MoCl5/α-quartz SiO2(0001), geminal silanol density 9.7 nm⁻², coverage 0.70 per nm², intact
functional: RPBE-D3//r²SCAN+rVV10
remark: the same calculation in r2SCAN+rVV10 missed its lab check
adsorption energy, negative when adsorption is favourable: -0.64 eV